DFT results

- Pd5Bi2 in C2/m: r2SCAN meta-GGA shear modulus of elasticity 28.8 GPa, Young's modulus 80.2 GPa, Poisson's ratio ν 0.39, density 12.5 g cm⁻³, bulk modulus 125 GPa, universal anisotropy factor AU 0.22
- FePd (iron palladium) in P4/nmm: r2SCAN meta-GGA shear modulus of elasticity 50.2 GPa, Young's modulus 137 GPa, Poisson's ratio ν 0.37, density 9.82 g cm⁻³, bulk modulus 172 GPa, universal anisotropy factor AU 2.7
- AlGaBaSe4 in P4/nbm: r2SCAN+rVV10 shear modulus of elasticity 18.8 GPa, Young's modulus 47.2 GPa, Poisson's ratio ν 0.26, density 4.56 g cm⁻³, bulk modulus 31.9 GPa, universal anisotropy factor AU 0.33
- Ag7NbS6 in Pc: r2SCAN meta-GGA shear modulus of elasticity 10.6 GPa, Young's modulus 28.4 GPa, Poisson's ratio ν 0.33, density 5.80 g cm⁻³, bulk modulus 28.1 GPa, universal anisotropy factor AU 0.53
- Ga3Ru4Ti in I4/mmm: r2SCAN meta-GGA shear modulus of elasticity 108 GPa, Young's modulus 280 GPa, Poisson's ratio ν 0.30, density 10 g cm⁻³, bulk modulus 230 GPa, universal anisotropy factor AU 0.10
- C4H3N2O3PZn in P21/c: r2SCAN+rVV10 shear modulus of elasticity 14.3 GPa, Young's modulus 37.0 GPa, Poisson's ratio ν 0.30, density 2.53 g cm⁻³, bulk modulus 19.4 GPa, universal anisotropy factor AU 3.7
- RbBi2 in Fd-3m: r2SCAN+rVV10 shear modulus of elasticity 10.8 GPa, Young's modulus 29.4 GPa, Poisson's ratio ν 0.35, density 7.67 g cm⁻³, bulk modulus 33.7 GPa, universal anisotropy factor AU 0.00
- Y6Sr2BaO12 in P-6: r2SCAN meta-GGA shear modulus of elasticity 65.2 GPa, Young's modulus 166 GPa, Poisson's ratio ν 0.27, density 5.47 g cm⁻³, bulk modulus 120 GPa, universal anisotropy factor AU 0.14
- CuPd6Ta in P4/mmm: r2SCAN meta-GGA shear modulus of elasticity 69.3 GPa, Young's modulus 186 GPa, Poisson's ratio ν 0.34, density 12.4 g cm⁻³, bulk modulus 193 GPa, universal anisotropy factor AU 1.3
- Y5NiAg4 in P4/mmm: r2SCAN meta-GGA shear modulus of elasticity 29.1 GPa, Young's modulus 77.3 GPa, Poisson's ratio ν 0.33, density 6.79 g cm⁻³, bulk modulus 75.0 GPa, universal anisotropy factor AU 0.03
- CaLa2Y in R-3m: r2SCAN meta-GGA shear modulus of elasticity 14.6 GPa, Young's modulus 36.3 GPa, Poisson's ratio ν 0.25, density 4.45 g cm⁻³, bulk modulus 23.9 GPa, universal anisotropy factor AU 2.4
- CoMn3P4O16 in Pm: r2SCAN+U shear modulus of elasticity 40.3 GPa, Young's modulus 97.0 GPa, Poisson's ratio ν 0.20, density 3.68 g cm⁻³, bulk modulus 53.9 GPa, universal anisotropy factor AU 1.6
- NbAgCs2Se4 in Fddd: r2SCAN+rVV10 shear modulus of elasticity 6.6 GPa, Young's modulus 17.7 GPa, Poisson's ratio ν 0.33, density 4.71 g cm⁻³, bulk modulus 16.7 GPa, universal anisotropy factor AU 4.3
- ordered AgAlSe1.5S0.5 in C2: r2SCAN meta-GGA shear modulus of elasticity 18.1 GPa, Young's modulus 49.0 GPa, Poisson's ratio ν 0.36, density 4.72 g cm⁻³, bulk modulus 56.2 GPa, universal anisotropy factor AU 0.86
- PuCs5O6 in C2/m: r2SCAN meta-GGA shear modulus of elasticity 16.1 GPa, Young's modulus 41.7 GPa, Poisson's ratio ν 0.29, density 5.91 g cm⁻³, bulk modulus 33.3 GPa, universal anisotropy factor AU 1.1
- ZnC4N2S4O8F12 (Zn(TFSI)2) in P21/c: r2SCAN+rVV10 shear modulus of elasticity 10.7 GPa, Young's modulus 26.2 GPa, Poisson's ratio ν 0.22, density 2.72 g cm⁻³, bulk modulus 15.4 GPa, universal anisotropy factor AU 0.68
- Ga2MnAsO8 in Cmmm: r2SCAN+U shear modulus of elasticity 114 GPa, Young's modulus 290 GPa, Poisson's ratio ν 0.27, density 5.70 g cm⁻³, bulk modulus 202 GPa, universal anisotropy factor AU 1.1
- SnZnCa2 in P21/m: r2SCAN meta-GGA shear modulus of elasticity 29.0 GPa, Young's modulus 69.7 GPa, Poisson's ratio ν 0.20, density 3.95 g cm⁻³, bulk modulus 38.1 GPa, universal anisotropy factor AU 0.61
- Al2CoV in P4/mmm: r2SCAN meta-GGA shear modulus of elasticity 104 GPa, Young's modulus 256 GPa, Poisson's ratio ν 0.23, density 5.35 g cm⁻³, bulk modulus 158 GPa, universal anisotropy factor AU 0.92
- Mo5WV6 in Immm: r2SCAN meta-GGA shear modulus of elasticity 65.2 GPa, Young's modulus 179 GPa, Poisson's ratio ν 0.38, density 9.37 g cm⁻³, bulk modulus 240 GPa, universal anisotropy factor AU 1.3
- ZrZnBa2Se5 in Cmc21: r2SCAN+rVV10 shear modulus of elasticity 23.8 GPa, Young's modulus 60.7 GPa, Poisson's ratio ν 0.27, density 5.49 g cm⁻³, bulk modulus 43.7 GPa, universal anisotropy factor AU 0.67
- Ba3CaCo2O8 in P-3m1: r2SCAN+U shear modulus of elasticity 32.5 GPa, Young's modulus 85.8 GPa, Poisson's ratio ν 0.32, density 5.10 g cm⁻³, bulk modulus 78.7 GPa, universal anisotropy factor AU 1.5
- TaVMo2 in P4/mmm: r2SCAN meta-GGA shear modulus of elasticity 67.3 GPa, Young's modulus 184 GPa, Poisson's ratio ν 0.37, density 11.3 g cm⁻³, bulk modulus 237 GPa, universal anisotropy factor AU 1.0
- In3Te4 in P-43m: r2SCAN+rVV10 shear modulus of elasticity 2.6 GPa, Young's modulus 7.5 GPa, Poisson's ratio ν 0.44, density 5.51 g cm⁻³, bulk modulus 19.6 GPa, universal anisotropy factor AU 0.00
- Sn3RuCo2Sc3 in P-62m: r2SCAN meta-GGA shear modulus of elasticity 55.0 GPa, Young's modulus 141 GPa, Poisson's ratio ν 0.28, density 7.27 g cm⁻³, bulk modulus 104 GPa, universal anisotropy factor AU 0.33
- PtIrW2 in Pmm2: r2SCAN meta-GGA shear modulus of elasticity 192 GPa, Young's modulus 486 GPa, Poisson's ratio ν 0.26, density 20.8 g cm⁻³, bulk modulus 342 GPa, universal anisotropy factor AU 0.11
- Sc2(CN2)3 (scandium carbodiimide) in R-3c: r2SCAN meta-GGA shear modulus of elasticity 31.6 GPa, Young's modulus 84.8 GPa, Poisson's ratio ν 0.34, density 2.35 g cm⁻³, bulk modulus 71.8 GPa, universal anisotropy factor AU 2.8
- Ca2NiPt3Ge4 in P-4m2: r2SCAN meta-GGA shear modulus of elasticity 28.8 GPa, Young's modulus 79.8 GPa, Poisson's ratio ν 0.39, density 9.23 g cm⁻³, bulk modulus 115 GPa, universal anisotropy factor AU 0.70
- AuLa6Te2 in P-62m: r2SCAN+rVV10 shear modulus of elasticity 27.5 GPa, Young's modulus 69.3 GPa, Poisson's ratio ν 0.26, density 7.52 g cm⁻³, bulk modulus 48.5 GPa, universal anisotropy factor AU 0.19
- Au3PtCa4 in Pmm2: r2SCAN meta-GGA shear modulus of elasticity 23.9 GPa, Young's modulus 62.8 GPa, Poisson's ratio ν 0.32, density 7.99 g cm⁻³, bulk modulus 55.8 GPa, universal anisotropy factor AU 0.40
- Yb4Ru7Sb6 in Im-3m: r2SCAN meta-GGA shear modulus of elasticity 82.2 GPa, Young's modulus 205 GPa, Poisson's ratio ν 0.25, density 10.9 g cm⁻³, bulk modulus 136 GPa, universal anisotropy factor AU 0.01
- Na2Ba2B10O19H2 in C2: r2SCAN meta-GGA shear modulus of elasticity 41.0 GPa, Young's modulus 106 GPa, Poisson's ratio ν 0.30, density 3.42 g cm⁻³, bulk modulus 86.4 GPa, universal anisotropy factor AU 3.5